Calculated properties

sodium dichromate(VI) in P-1, No. 2 | r2SCAN meta-GGA | m* of holes at 6° from the a-axis: 8.1 m_e | effective hole mass along a direction tilted 11° from the normal to the a–b plane: 16 m_e
Sr2Ag5Zn2 in P4/mmm, No. 123 | r2SCAN meta-GGA | real part of the dielectric constant at a wavelength of 633 nm: -17 | Im(ε) at 633 nm: 11